Calculated properties

Zr2Se3Te [Cm]; PBE+D3(BJ); average layer-to-layer distance 6.234 Å
NbSnS2Se2 [Pm, #6]; PBE+D3(BJ); average layer-to-layer distance 5.792 Å
SnPtS2Se2 [P2/m, #10]; PBE+D3(BJ); average layer-to-layer distance 5.423 Å
SnGeSe4 [P2/m]; PBE+D3(BJ); average layer-to-layer distance 5.918 Å
BiSbTe3 [C2/m, #12]; PBE+D3(BJ); average layer-to-layer distance 10.01 Å
HfSnSe4 [C2/m, #12]; PBE+D3(BJ); average layer-to-layer distance 6.018 Å
CuFeCl4 [C2/m, #12]; rev-vdW-DF2; average layer-to-layer distance 5.750 Å
WMoS2Se2 [Cm, #8]; PBE+D3(BJ); average layer-to-layer distance 6.205 Å